Task: estimate the r²SCAN result for a (001) slab of Pt5NiCu6 [Immm, No. 71] (5.7 Å film).
Answer: spin polarisation near the Fermi level -28.89 % and largest spin moment on one atom 0.855 μB

Task: estimate the r²SCAN result for a neutral vacant oxygen site (Va_O) in CaCoTeO6 [P312, No. 149] (27-atom cell).
Answer: spin polarisation near the Fermi level -67.73 % and net spin moment of the cell 3 μB